Computed values

r2SCAN+rVV10 gives a free-standing (100) slab of polar orthorhombic (Pca21) HfO2 with 4 cation layers (bulk polarization along c, pristine surfaces) (remark: this method missed its lab check) a change from the bulk in the spacing between cation layers 1 and 2 (counted from the surface, mean of both faces) of 1.9 % and a change from the bulk in the spacing between cation layers 2 and 3 (counted from the surface, mean of both faces) of 2.1 %.
r2SCAN+rVV10 gives a free-standing (101) film of 8 cation layers cut from polar orthorhombic (Pca21) Hf0.5Zr0.5O2 (polar axis c, Hf and Zr in alternate planes, 1×2 cell, with 3 × (F⁻ added on the positive face and O replaced by F on the negative face) per 74 Å² cell) (remark: not checked against measurements) a change from the bulk in the spacing between cation layers 1 and 2 (counted from the polarization's positive face) of -10.2 %, a change from the bulk in the spacing between cation layers 2 and 3 (counted from the polarization's positive face) of 3.6 %, a change from the bulk in the spacing between cation layers 3 and 4 (counted from the polarization's positive face) of -4.1 %, a change from the bulk in the spacing between cation layers 4 and 5 (counted from the polarization's positive face) of 1.7 %, a change from the bulk in the spacing between cation layers 5 and 6 (counted from the polarization's positive face) of -3.6 % and a change from the bulk in the spacing between cation layers 6 and 7 (counted from the polarization's positive face) of 4.0 %.
r2SCAN+rVV10 gives a free-standing (001) slab of monoclinic (P21/c) ZrO2 with 8 cation layers (in-plane lattice constants optimized, areas taken before relaxation, unpassivated) (remark: this method missed its lab check) a change from the bulk in the spacing between cation layers 1 and 2 (counted from the surface, mean of both faces) of 0.6 %, a change from the bulk in the spacing between cation layers 2 and 3 (counted from the surface, mean of both faces) of 3.8 %, a change from the bulk in the spacing between cation layers 3 and 4 (counted from the surface, mean of both faces) of 1.1 % and a change from the bulk in the spacing between cation layers 4 and 5 (counted from the surface, mean of both faces) of 3.2 %.
r2SCAN+rVV10 predicts that an unsupported (101) thin film of I41/amd anatase TiO2 with a thickness of 4 metal-atom layers (peroxo groups on both faces, from 2 extra O on each per 39 Å², 2×1 cell) (remark: not checked against measurements) has a change from the bulk in the spacing between cation layers 1 and 2 (counted from the surface, mean of both faces) of -0.2 % and a change from the bulk in the spacing between cation layers 2 and 3 (counted from the surface, mean of both faces) of -0.4 %.